Simulation summary

[r2SCAN] Zr2V2C3 (space group #12): shear modulus G = 135 GPa, Young's modulus = 332 GPa
[r2SCAN] Sc5O7(31-1) slab (space group #12): surface energy per unit area = 1.30 J m⁻²